Calculated properties

When neutral Ca_Mg in CaMgZn2Al2 (P-3m1) (periodic cell with 36 atoms) is calculated with DFT-LDA, the electronic DOS in a window of about ±0.4 eV centered on the Fermi energy is 0.397 states/eV per atom.